## aluminium nitride, Hf–N complex (Hf<sub>Al</sub>–N<sub>i</sub>), +1 charge state, S = 1/2, symmetry close to C1
r2SCAN on HSE06 geometries results
net spin on all the Al atoms: 0.07 electrons
net spin on all the Hf atoms: -0.01 electrons
net spin on all the N atoms: 0.95 electrons

## α-aluminium oxide, Co dopant on an Al site (Co<sub>Al</sub>), -1 charge state, S = 3/2, symmetry close to C3
DD-PBE0 on HSE06 geometries results
net spin on all the Al atoms: 0.01 electrons
net spin on all the Co atoms: 2.74 electrons
net spin on all the O atoms: 0.26 electrons